First-principles data

HSEsol+SOC run on W₄Ni₃ in P6/mmm, at the lattice parameters of Ta₄Ni₃ finished: calculated band gap = 0.00 eV
DFT-HSE06 run on MnP-type WP, +1.5% (001) biaxial strain finished: calculated band gap = 0.00 eV [lab value: unstrained WP (B31, Pnma): band gap 0 eV (a metal, no gap)]
r2SCAN+SOC run on Li₂TlCl₃ in Immm finished: hole mass (harmonic mean over directions) = 0.842 m_e
DFT-PBEsol run on Mo₂VRh in P4/mmm (remark: without LO-TO splitting) finished: highest zone-center phonon = 270 cm-1